DFT results

At the r²SCAN+D3(BJ) level, 4H-SnS₂ shows a ΔEf of -0.61 eV/atom. Experiment gives SnS2 (hexagonal, P-3m1) a formation enthalpy of -153.6 kJ/mol (298.15 K). According to optB88-vdW, ordered GeS₀.₂₅Te₀.₇₅ (Pm, no. 6) has a ΔEf of -0.22 eV/atom. According to DFT (r2SCAN), NiNbSi (P4₂22, no. 93) (remark: doubtful: it includes the strain energy of another functional's geometry) has a ΔEf of -0.06 eV/atom. According to DFT-PBEsol, Ni₂OSe (R3̄m, no. 166) has a ΔEf of -0.30 eV/atom. At the PBE+U level, ordered K₁.₅Na₀.₅MnF₄ (P3̄m1, no. 164) shows a ΔEf of -2.91 eV/atom. According to DFT-PBE, Sn₃Mg₂O₅ (R3m, no. 160) has a ΔEf of -1.52 eV/atom. According to DFT (LDA), cubic AlLaO₃ (Pm3̄m, no. 221) has a ΔEf of -3.70 eV/atom. When La2Al2O6 (R-3c) is measured, the formation enthalpy is -3588 kJ/mol (298 K). At the DFT-PBEsol level, GaV₃Ti₃Ge (R3, no. 146) shows a ΔEf of -0.32 eV/atom. According to PET-MAD-S 1.6 (machine-learned potential), Ge2BiSb3Se8 (C222) has a ΔEf of -0.15 eV/atom. According to DFT (LDA), HfLa₂CaO₆ (P2₁/c, no. 14) has a ΔEf of -3.83 eV/atom. According to TPSS, AgNi (P4/mmm, no. 123) (remark: doubtful: it includes the strain energy of another functional's geometry) has a ΔEf of 0.30 eV/atom. According to MACE-MPA-0 (machine-learned potential), Hg2BiBr (R-3m) has a ΔEf of -0.12 eV/atom.